Simulation summary

Na2UCl6 (space group P42/mnm) by r2SCAN+U shifted to the HSE06 gap -> onset of direct absorption at 1 per μm 4.56 eV, calculated onset above band gap 1.41 eV, onset of direct absorption at 10 per μm 5.55 eV, direct absorption at 589 nm 0.00 per μm, efficiency of an ideal solar cell 0.5 μm thick by direct absorption 0.3 %
YFeF6 (space group R-3) by r2SCAN+U shifted to the HSE06 gap -> onset of direct absorption at 1 per μm 5.65 eV, calculated onset above band gap 0.04 eV, onset of direct absorption at 10 per μm 6.53 eV, direct absorption at 589 nm 0.00 per μm, efficiency of an ideal solar cell 0.5 μm thick by direct absorption 0.0 %